crystal & case & functional & remark & log10(equilibrium coverage) of the molecularly adsorbed species at 250 °C, as a fraction of sites and with reactions neglected \\
\hline
product state of Ru(chd)(CO)3 → Ru(chd)(CO)2* + CO on amorphous HfO2 with 6.7 OH per nm² & H2 adsorbed, 1.19 nm² surface unit cell, gas-phase pressure of 10 Pa & transition-state theory on optB88-vdW//r2SCAN+rVV10 & not checked against measurements; one patch of a glass that a learned potential made & -7.6 \\